First-principles data

Q: What does HSE06 give for manganese substituting for aluminum (MnAl) in AlN (aluminum nitride) (charge -1, spin 5/2, about C3v symmetry, nucleus: N with 3 Al at 1.84 to 1.85 Å and 1 Mn at 2.06 Å, 2.06 Å from the atom with the most spin, mean of 3 alike)?
A: The ¹⁴N principal hyperfine coupling constant (smallest in magnitude) is 0.45 MHz, the principal component of A(¹⁴N) with the second-largest magnitude is 0.56 MHz, the ¹⁴N HFC tensor principal value of greatest magnitude is 1.18 MHz and the core-polarization correction to the ¹⁴N Fermi-contact hyperfine coupling is -0.39 MHz.